Calculations on MgSb2O4 (#14) with r2SCAN yield a DOS effective mass of electrons m_de of 1.30 m0, a minimum directional electron effective mass of 0.42 m0, a heaviest principal electron mass of 2.50 m0, an energy separation to the next conduction band at the CBM of 0.82 eV, a hole DOS mass of 2.66 m0 and a minimum eigenvalue of the hole effective-mass tensor of 1.15 m0.